Simulation summary

Crystal & Case & Functional & Remark & Effective phonon frequency ħΩ for charge state +1 in the +1/0 configuration coordinate diagram [meV] & Franck–Condon energy E$_{FC}$ in final charge state 0, from the ground-state geometry of initial charge state +1 [eV] & Huang–Rhys factor in charge state 0, starting from the geometry of charge state +1 & Effective phonon frequency ħΩ for charge state 0 in the +1/0 configuration coordinate diagram [meV] \\
\hline
monoclinic ZrO$_2$ & substitutional Sc on the Zr site, net spin 2 μB at charge +1 and 1 μB at charge 0, in a metastable form at charge 0 & DD-r²SCAN & the same atoms are lower as another defect; such values missed their lab check & 33 & 1.27 & 31 & 36 \\